Calculated properties

Compound; Symmetry; System; Theory; Remark; Result
ReO3-type WO3; -; neutral vacancy on the W sublattice (VW), 32-atom supercell; PBE+U; -; "net spin magnetic moment per cell 6 μB; highest spin moment of any atom 0.841 μB"
NbWS2Te2; #156; Bi substitutional on Te (BiTe) (next to 3 Nb), Bi doping level: 12.5%; PBE+D3(BJ); -; "unit-cell parameter a 3.347 Å; c 13.02 Å; average distance from the dopant site to its 3 nearest neighbors 3.074 Å; volume change per atom -0.548 %"
Sr2Pb2Bi3Cl3; #8; -; DFT-LDA; -; average volume per atom 31.3 Å3/atom
α-quartz SiO2; #152; neutral vacancy on the O sublattice (VO), 27-atom supercell, O-rich conditions; DFT (PBEsol); -; E_form 5.42 eV
InSe; -; 2D sheet; r2SCAN meta-GGA; -; EA 3.70 eV
K2AgTaS4; #70; (010) facet, 16.9 Å thick; LAK; doubtful: it includes the strain energy of another functional's geometry; E_surf 0.25 J/m2
NiZnAl4; #97; -; r2SCAN meta-GGA; -; enthalpy of formation -0.21 eV/atom
Au3CuSn4; C2/m; (100) surface, 10.8 Å film; PBEsol+D3(BJ); doubtful: it includes the strain energy of another functional's geometry; E_surf 1.64 J/m2
In6Ga2P6AsSb; #8; -; AM05; -; enthalpy of formation -0.21 eV/atom
Th2SiGeO8; #119; -; r2SCANh; doubtful: it includes the strain energy of another functional's geometry; energy relative to the composition-weighted average of ThSiO4 and ThGeO4 in their I41/amd forms 4.874 meV atom⁻¹
GeSiCSn; #156; neutral vacancy on the Ge sublattice (VGe), 36-atom supercell; DFT (PBE); -; electronic density of states near the Fermi level (within about 0.4 eV) 0.148 states/eV per atom
YPtBi; #216; -; DFT (PBE); -; average volume per atom 25.5 Å3/atom
GeO2; P43212; (100) surface, 5.0 Å film; DFT (PBEsol); -; EA 5.00 eV
WTe2; #160; 2D sheet, 1-layer-thick film; DFT-LDA; -; EA 3.81 eV
Ti2CoCu; #11; (010) facet, 6.0 Å thick; DFT-LDA; -; E_vac − EF 3.73 eV
CuAu-type LiBi; -; (110) facet, 7.1 Å thick; r2SCAN+D3(BJ); doubtful: it includes the strain energy of another functional's geometry; E_surf 0.59 J/m2